Simulation summary

gas-phase dissociation iBu → C3H6 + CH3, parent molecule: isobutyl radical / PBE0-D3(BJ)//ωB97X-D3(BJ) (remark: not checked against measurements) / bond dissociation energy (BDE) at 0 K: 1.05 eV
InGaZnO₄ (P2/m), In vacancy defect next to a Si atom occupying a Ga lattice site, Ga and Zn ordered in rows, charge -1, spin 1/2, on the In site with 6 O at a mean 2.19 Å, about C1 symmetry, nucleus: In with 6 O at 2.13 to 2.23 Å, 5.1 Å from the atom with the most spin / PBEsol on HSE06 geometries (remark: the sign means little, as η is near 1) / ¹¹⁵In nuclear quadrupole coupling constant: -149 MHz
Al at the Σ13 (510) symmetric tilt grain boundary about [001] in bcc Mo, 1 solute atom per 0.76 nm² / r2SCAN (remark: only its sign was checked against measurements) / change in Griffith work of interfacial separation per solute atom (Rice-Wang, negative if embrittling), solute kept at the site where cleavage finds it: -0.92 eV / Δ(2γ_int), solute left at its as-cleaved site: -0.19 J m⁻²
C₂H₄_ads → CH₂CH_ads + H_ads on silicon-terminated NbSi₂(101̄2) / optB88-vdW//rev-vdW-DF2 (remark: the same calculation in rev-vdW-DF2 missed its lab check) / activation energy from the adsorbed reactant: 0.88 eV / transition-state level on the energy profile, with the gas-phase reactant as zero: -0.22 eV
reaction ScCp2Cl* + H* → ScCpCl* + CpH* on Sc/Si-terminated ScSi(010) (axes c < a < b) / harmonic transition-state theory on optB88-vdW//rev-vdW-DF2 (remark: the same calculation in rev-vdW-DF2 missed its lab check on barriers; the saddle is only one stage's, and another may be higher; DFT didn't follow the whole path) / log10 k_fwd (s⁻¹ per site, unit coverages) at 200 °C: -1.2 / log10 k_fwd (s⁻¹ per site, unit coverages) at 300 °C: 1.3 / log10 k_fwd (s⁻¹ per site, unit coverages) at 400 °C: 3.1
M-phase (P21/c) ZrO₂ (110) film with 8 layers of metal ions and vacuum on both sides, H₂O adsorbed on both faces, 3 per 39 Å² on each / r²SCAN+rVV10 (remark: the same calculation in HSE06 missed its lab check; sensitive to the arrangement of H; the k-mesh can miss a band edge) / IE from the bulk valence band edge (two-face mean): 6.24 eV
3C-SiC (F4̄3m) / PBEsol (partly with r²SCAN force constants) / phonon cutoff frequency: 28.6 THz / directionally averaged slow transverse sound velocity: 7.11 km/s / directionally averaged fast transverse sound velocity: 8.35 km/s / angle-averaged longitudinal acoustic (LA) velocity: 12.3 km/s
gaseous TiCl(NH2), name: amidochlorotitanium / ωB97X-D3(BJ) / q_Hirshfeld(Ti): 0.47 e / q_Hirshfeld(Cl): -0.28 e / sum of Hirshfeld atomic charges in the amido ligand: -0.19 e / Hirshfeld ρs(Ti): 1.96 / Hirshfeld ρs(Cl): 0.02 / Hirshfeld spin population of the amido group: 0.02
amorphous SiO2 with 4.1 OH per nm², O atom (in Cl2HOSi; bonded to H and Si; donating an H bond to O) of the adsorbed product of the step O-SiCl3* + H2O → O-SiCl2(OH)* + HCl (earlier: SiCl4 binds at O-H and loses Cl as HCl), coverage 0.69 per nm² / HSE06 ΔSCF on r²SCAN+rVV10 geometries (remark: its lab check passed, but had no case like this; one small patch, and a learned potential made the glass; the surface is metastable, as it has a lower form; the product may have lower forms) / O 1s XPS peak position on a binding-energy scale zeroed at the adsorbate-free surface's vacuum level and calibrated with one measured line: 538.30 eV / binding energy offset of the oxygen 1s photoemission peak from the substrate's own peak: 0.13 eV
the gas-phase dissociative electron attachment e⁻ + InMe(OH2) → InMe⁻ + H2O / r²SCAN-D4//ωB97X-D3(BJ) (remark: not checked against measurements) / thermochemical onset at 0 K: -0.04 eV
wet-etch step in which aqueous HF₂⁻ breaks the Ge-O bond of the SiGe oxide model Ge(OH)₃-OSi(OH)₃, microsolvated by 3 extra waters, 1 mol/L etchant, associative route / PBE0-D3(BJ)/SMD//B3LYP-D4 (remark: this method missed its lab check; the change with temperature is unreliable) / log₁₀(k_TST/s⁻¹) per bond (80 °C, [etchant] = 1 M): 8.0
β-Si3N4(0001) with 6.0 NH2 and 6.0 NH per nm², C atom (in C9H24HfN3; bonded to 3 H and N; C-N 1.46 Å; one of 2 alike) of the adsorbed product of the step N-H* + Hf(NEtMe)4 → N-Hf(NEtMe)3* + HNEtMe, coverage 0.67 per nm² / PBEsol ΔSCF on r²SCAN+rVV10 geometries (remark: its lab check passed, but had no case like this; the product may have lower forms) / C 1s XPS peak position on a binding-energy scale zeroed at the adsorbate-free surface's vacuum level and calibrated with one measured line: 289.14 eV
reaction SiF(NH₃)(g) → SiF(g) + NH₃(g) / B2GP-PLYP-D3(BJ)//ωB97X-D3(BJ) (remark: not checked against measurements) / bond dissociation energy (BDE) at 0 K: 0.74 eV
the aqueous cleavage of the Si-O bond of Si(OH)2-O in the ring Si(OH)2O(Si(OH)2O)2 (a cluster model of strained SiO2) by HF, 3 further explicit waters, etchant at 1 mol/L, associative path / PBE0-D3(BJ)/SMD//B3LYP-D4 (remark: this method missed its lab check) / Gibbs free energy barrier at 25 °C (largest rise from the reactants or any preceding minimum): 46.5 kJ mol⁻¹ / log₁₀(k_TST/s⁻¹) per bond (25 °C, [etchant] = 1 M): 4.6
monoclinic HfO2 (P21/c), Al on Hf's site next to F on O's site, in its lowest form at each charge / HSE06 (remark: not checked against measurements) / V_rel (q = 0): -2.9 Å³ / slope of the defect formation energy versus biaxial strain in the (001) plane (tensile positive) for charge state 0: 127 meV/% / strain derivative of the defect formation energy under uniaxial tension along [100], charge state 0: 19 meV/%
Cl-covered Si(001)-2×1, strained by −1.5% in its plane, reaction GeH4(g) + Cl* → H* + GeH3Cl(g) (exchange with a surface group; the two bonds swap partners) at a surface Si atom, 2.29 nm² cell / RPBE//r²SCAN+rVV10 (remark: not checked against measurements; includes a rearrangement after desorption) / desorption energy of the gas-phase product: -1.14 eV
α-PbO₂-type TiO₂ supercell of 8 formula units with 2 Ti replaced by In and another 1 by W, minimum-energy configuration among those examined, symmetry P1, at zero applied stress / HSE06 on r²SCAN+rVV10 geometries (remark: not checked against measurements; the α-PbO2-type cell's phonons weren't tested) / calculated bandgap: 4.26 eV
a-InGaO (In:Ga = 1:1), O atom (bonded to 1 In and 2 Ga at 1.84 to 2.18 Å), pristine structure from quench run 3 / r²SCAN with semicore states (remark: such values missed their lab check; a learned potential made the glass) / ¹⁷O quadrupole coupling constant (C_Q): 5.75 MHz
clean RuAl(110), C atom (bonded to O and 2 C, and to Ru of the surface) of intact adsorbed acetone, surface coverage 1.00 nm⁻² / PBEsol ΔSCF on r²SCAN+rVV10 geometries (remark: its lab check passed, but had no case like this) / C 1s core-level binding energy relative to EF (calibrated against one experimental peak): 285.53 eV
reaction Ru(acac)2(CO)2* + O* → Ru(CH3C(O)CHC(CH2)O)(acac)(CO)2* + OH* on Ru(0001), acac: acetylacetonate / rev-vdW-DF2 / transition-state C–H bond length for the bond being broken: 1.47 Å / forming H-O bond distance at the TS: 1.16 Å / magnitude of the imaginary vibrational wavenumber at the saddle point, slab kept rigid: 1133 1/cm / net charge on the adsorbate at the saddle point (Bader partitioning): -1.62 e / zero-point energy contribution to the forward activation barrier: -0.09 eV
free-standing (010) slab of polar orthorhombic (Pca21) Hf₀.₅Zr₀.₅O₂ with 6 cation layers, each surface takes up 2 O as peroxide per 27 Å² cell, polar direction c, Hf and Zr ordered in alternate layers / r²SCAN+rVV10 (remark: not checked against measurements) / average cation Bader charge in cation layer 1 from the surface (averaged over both surfaces): 2.59 e / average cation Bader charge in cation layer 2 from the surface (averaged over both surfaces): 2.67 e / average cation Bader charge in cation layer 3 from the surface (averaged over both surfaces): 2.67 e
TiO₂ (anatase, 8 f.u.) with Dy on 1 of the Ti sites and F on 1 of the O sites, most stable configuration found, cell and ions fully relaxed, Cm symmetry / PBEsol (remark: not checked against measurements; the anatase cell is probably only metastable; 4f levels left out) / calculated bandgap: 2.12 eV
wurtzite AlN alloyed with La at 8.33% of cation sites, with La filling contiguous (0001) planes in turn, Al₄₄La₄N₄₈ cell at its equilibrium lattice parameters / HSE06 / vL along c at constant D: 9.63 km/s
pair of neutral N and Co atoms in vacuum, lowest electronic state found, classical scattering, repulsive part of the potential, vs. center-of-mass energy / scalar-relativistic LDA (remark: not checked against measurements) / σMT(E = 100 eV): 1.80 Å² / σMT(E = 300 eV): 1.09 Å² / σMT(E = 1000 eV): 0.547 Å² / σMT(E = 3000 eV): 0.231 Å²
a-InGaO (In:Ga = 3:1), In atom (bonded to 5 O at 2.08 to 2.31 Å), pristine structure from quench run 3 / r2SCAN (remark: such values missed their lab check, which had only other elements; a learned potential made the glass) / quadrupole coupling constant C_Q of ¹¹⁵In: -307 MHz / electric field gradient asymmetry parameter: 0.24
gaseous ZnHF, name: fluorohydridozinc / ωB97M-V//ωB97X-D3(BJ) / ΔE for cation relaxation from the neutral equilibrium structure: -0.39 eV
the gas-phase dissociative ionization e⁻ + Mo(O)H2 → MoH2 + O⁺ + 2 e⁻ / ωB97M-V//ωB97X-D3(BJ) (remark: not checked against measurements) / thermochemical onset at 0 K: 20.13 eV
a-In₂O₃, In atom (bonded to 6 O; 3.90 Å from the defect) at an O vacancy holding two H (charge +2; as one H on metal and a hydroxyl; the missing O was bonded to 4 In; nearest metals In at 2.0 Å, In at 2.3 Å, In at 2.4 Å, In at 3.0 Å and In at 3.7 Å) / LAK on r²SCAN geometries (remark: such values missed their lab check, which had only other elements; a learned potential made the glass) / quadrupole coupling constant C_Q of ¹¹⁵In: 164 MHz
TaN(001)–amorphous HfO₂–TaN(001) junction with O added at an areal density of 4.8 nm⁻², O atom (bonded to 2 Ta at 2.01 to 2.09 Å and 1 Hf at 2.14 Å; 1.7 Å into the amorphous HfO2 from the electrode's outer plane) in a stack / LAK ΔSCF on r²SCAN geometries (remark: atoms' shifts narrowly missed their lab check; one small model of the interface; the stack has a lower, rebuilt form; the oxide's binding energies are probably too high) / O 1s core-level binding energy referenced to EF and calibrated against one experimental peak: 530.66 eV
the gas-phase ligand exchange NbF5 + TiCl4 → NbClF4 + TiCl3F / ωB97X-D3(BJ) / molar reaction entropy ΔrS at T = 298 K and p = 1 bar: 20.1 J/(mol K) / zero-point vibrational energy contribution to the heat of reaction: 0.2 kJ mol⁻¹
hexagonal GaN (P63mc) with Se substituting for 2.78% of the N atoms (1.2×10²¹ cm⁻³), without spin-orbit coupling, periodic arrangement of neutral dopant atoms, undoped bulk r2SCAN cell dimensions / r2SCAN (remark: not checked against measurements) / EV(doped) − EV(undoped) with the host cores aligned: -0.005 eV / Bloch character retained by the valence band edge: 96 % / proportion of the VBM wavefunction residing on Se: 4.1 % / doping-induced conduction band edge shift (aligned at the host cores): -0.027 eV / fraction of spectral weight preserved at the conduction band edge: 96 % / Se-projected weight of the conduction-band edge: 0.8 %
gas-phase reaction CH2CCHC(CH2)OH → CH2CCHC(CH2)O + H / r²SCAN+rVV10//PBE0-D3(BJ) (remark: not checked against measurements) / 298 K enthalpy of reaction: 330.6 kJ mol⁻¹